Computed values

Within LAK on r2SCAN geometries, an In atom (bonded to 6 O; 3.29 Å from the defect) at interstitial H (charge -1; as H on metal; nearest metals In at 1.9 Å, In at 2.0 Å, In at 2.8 Å, Zn at 3.0 Å and In at 3.2 Å) in non-crystalline In-Zn oxide of metal composition In:Zn = 5:1 (remark: such values missed their lab check, which had only other elements; a learned potential made the glass; usually not the lowest form at this charge; includes a lasting rearrangement of the glass) is found to have a ¹¹⁵In quadrupolar coupling constant C_Q of -131 MHz.
Within HSE06 on r2SCAN geometries, an In atom (bonded to 6 O; 3.87 Å from the defect) at an O vacancy (charge +2; the missing O was bonded to 1 In and 2 Ga; nearest metals Ga at 1.9 Å, Ga at 2.3 Å, In at 2.5 Å, In at 3.0 Å and Ga at 3.2 Å) in In-Ga-Zn oxide (amorphous, 2:3:1 metal atomic ratio) (remark: such values missed their lab check, which had only other elements; a learned potential made the glass) is found to have a ¹¹⁵In quadrupolar coupling constant C_Q of 64 MHz.
Within r2SCAN, an In atom (bonded to 6 O; to 5 O without the defect; 3.98 Å from the defect) at interstitial H (charge -1; as H on metal; nearest metals In at 1.9 Å, In at 2.3 Å, Ga at 3.0 Å, Ga at 3.1 Å and In at 3.2 Å) in non-crystalline In-Ga oxide of metal composition In:Ga = 2:1 (remark: such values missed their lab check, which had only other elements; a learned potential made the glass; usually not the lowest form at this charge; the sign means little, as η is near 1) is found to have a ¹¹⁵In quadrupolar coupling constant C_Q of 120 MHz and an asymmetry parameter η of the electric field gradient tensor of 0.98.
Within r2SCAN, an In atom (neighbours O at 2.12, 2.14, 2.15 and 2.23 Å; H at 1.80 Å; nearest metal In at 3.24 Å; 1.8 Å from the defect) at an O vacancy holding two H (charge 0; as two H on metals; the missing O was bonded to 2 In and 2 Ga; nearest metals Ga at 2.2 Å, Ga at 2.2 Å, In at 2.3 Å, In at 2.8 Å and In at 3.4 Å) in amorphous In-Ga oxide (In:Ga = 1:1) (remark: such values missed their lab check, which had only other elements; a learned potential made the glass) is found to have a ¹¹⁵In quadrupolar coupling constant C_Q of 267 MHz and an asymmetry parameter η of the electric field gradient tensor of 0.81.
Within LAK on r2SCAN geometries, an In atom (bonded to 7 O; to 6 O without the defect; 3.79 Å from the defect) at an O vacancy holding one H (charge -1; as H on metal; the missing O was bonded to 2 In and 2 Ga; nearest metals Ga at 1.8 Å, In at 2.3 Å, In at 2.6 Å, Ga at 3.4 Å and Ga at 3.5 Å) in amorphous In-Ga oxide (In:Ga = 3:1) (remark: such values missed their lab check, which had only other elements; a learned potential made the glass; the structure isn't a minimum in HSE06; it may ionize in a larger cell; metals trap two of the electrons, and in HSE06 such forms are almost never as stable as charge +1; includes a lasting rearrangement of the glass) is found to have a ¹¹⁵In quadrupolar coupling constant C_Q of -300 MHz.
An In atom (neighbours O at 2.04, 2.09, 2.18, 2.19 and 2.33 Å; nearest metal Zn at 3.15 Å; 2.38 Å from the defect) at an O vacancy (charge +2; the missing O was bonded to 1 In, 1 Ga and 1 Zn; nearest metals Zn at 2.2 Å, In at 2.4 Å, Ga at 2.7 Å, Ga at 3.2 Å and Ga at 3.8 Å) in In-Ga-Zn oxide (amorphous, 1:4:1 metal atomic ratio) was studied in HSE06 on r2SCAN geometries (remark: such values missed their lab check, which had only other elements; a learned potential made the glass), where its ¹¹⁵In quadrupolar coupling constant C_Q equals -369 MHz and its asymmetry parameter η of the electric field gradient tensor equals 0.80.
An In atom (bonded to 5 O; 2.79 Å from the defect) at an O vacancy with one H 2.7 Å away (charge -1; as H on metal; the missing O was bonded to 3 In; the metals nearest to the vacant site are Ga at 1.6 Å, In at 2.1 Å, In at 2.1 Å, In at 2.2 Å and In at 3.9 Å) in amorphous In-Ga-Zn oxide (In:Ga:Zn = 10:1:1) was studied in HSE06 on r2SCAN geometries (remark: such values missed their lab check, which had only other elements; a learned potential made the glass; it may ionize in a larger cell; metals trap two of the electrons, and in HSE06 such forms are almost never as stable as charge +1), where its ¹¹⁵In quadrupolar coupling constant C_Q equals -186 MHz.
An In atom (bonded to 6 O at 2.06 to 2.40 Å) in non-crystalline In-Zn oxide of metal composition In:Zn = 2:1 (pristine, quenched model 5) was studied in r2SCAN with semicore states (remark: such values missed their lab check, which had only other elements; a learned potential made the glass; the sign means little, as η is near 1), where its ¹¹⁵In quadrupolar coupling constant C_Q equals 244 MHz.
An In atom (bonded to 5 O; to 6 O without the defect; 2.55 Å from the defect) at an O vacancy (charge +2; the missing O was bonded to 3 In and 2 Zn; nearest metals In at 2.3 Å, Zn at 2.5 Å, In at 2.5 Å, Zn at 2.5 Å and In at 2.6 Å) in In-Ga-Zn oxide (amorphous, 4:1:1 metal atomic ratio) was studied in HSE06 on r2SCAN geometries (remark: such values missed their lab check, which had only other elements; a learned potential made the glass; includes a lasting rearrangement of the glass), where its ¹¹⁵In quadrupolar coupling constant C_Q equals 226 MHz.
Within HSE06 on r2SCAN geometries, an In atom (with a share of the trapped electrons; neighbours O at 2.18, 2.21, 2.23 and 2.32 Å; nearest metal In at 3.19 Å; 1.69 Å from the defect) at an O vacancy (charge 0; the missing O was bonded to 3 In; nearest metals In at 1.7 Å, In at 2.0 Å, In at 2.3 Å, Ga at 3.0 Å and Ga at 3.5 Å) in amorphous In-Ga-Zn oxide (In:Ga:Zn = 3:2:1) (remark: such values missed their lab check, which had only other elements; a learned potential made the glass) is found to have a ¹¹⁵In quadrupolar coupling constant C_Q of -118 MHz and an asymmetry parameter η of the electric field gradient tensor of 0.38.
Within r2SCAN with semicore states, an In atom (bonded to 5 O at 2.06 to 2.25 Å) in amorphous In2O3 (defect-free, quenched sample 5) (remark: such values missed their lab check, which had only other elements; a learned potential made the glass) is found to have a ¹¹⁵In quadrupolar coupling constant C_Q of 268 MHz.
Within r2SCAN, an In atom (bonded to 5 O; 3.96 Å from the defect) at an O vacancy with one H 2.3 Å away (charge -1; as H on metal; the missing O was bonded to 1 In and 3 Zn; the metals nearest to the vacant site are In at 1.9 Å, Zn at 2.0 Å, Zn at 2.2 Å, Zn at 2.2 Å and In at 3.0 Å) in non-crystalline In-Zn oxide of metal composition In:Zn = 1:1 (remark: such values missed their lab check, which had only other elements; a learned potential made the glass; it may ionize in a larger cell; metals trap two of the electrons, and in HSE06 such forms are almost never as stable as charge +1) is found to have a ¹¹⁵In quadrupolar coupling constant C_Q of -162 MHz and an asymmetry parameter η of the electric field gradient tensor of 0.37.
Within r2SCAN, an In atom (bonded to 5 O and 1 H; to 6 O without the defect; 2.16 Å from the defect) at an O vacancy holding one H (charge +1; as H on metal; the missing O was bonded to 1 In and 2 Ga; nearest metals Ga at 1.9 Å, Ga at 2.1 Å, In at 2.2 Å, Ga at 3.6 Å and Ga at 3.6 Å) in non-crystalline In-Ga oxide of metal composition In:Ga = 1:5 (remark: such values missed their lab check, which had only other elements; a learned potential made the glass; the sign means little, as η is near 1) is found to have a ¹¹⁵In quadrupolar coupling constant C_Q of -137 MHz and an asymmetry parameter η of the electric field gradient tensor of 0.94.
An In atom (bonded to 6 O; 3.68 Å from the defect) at an O vacancy holding one H (charge +1; as H on metal; the missing O was bonded to 1 In and 2 Zn; nearest metals Zn at 1.9 Å, Zn at 2.0 Å, In at 2.3 Å, Zn at 2.8 Å and Zn at 3.1 Å) in In-Ga-Zn oxide (amorphous, 5:1:6 metal atomic ratio) was studied in HSE06 on r2SCAN geometries (remark: such values missed their lab check, which had only other elements; a learned potential made the glass; includes a lasting rearrangement of the glass), where its ¹¹⁵In quadrupolar coupling constant C_Q equals -87 MHz.
An In atom (bonded to 5 O; to 6 O without the defect; 2.45 Å from the defect) at an O vacancy (charge +2; the missing O was bonded to 4 In; nearest metals In at 2.2 Å, In at 2.4 Å, In at 2.5 Å, In at 2.8 Å and Zn at 3.3 Å) in amorphous In-Ga-Zn oxide (In:Ga:Zn = 3:1:1) was studied in HSE06 on r2SCAN geometries (remark: such values missed their lab check, which had only other elements; a learned potential made the glass; includes a lasting rearrangement of the glass), where its ¹¹⁵In quadrupolar coupling constant C_Q equals -240 MHz.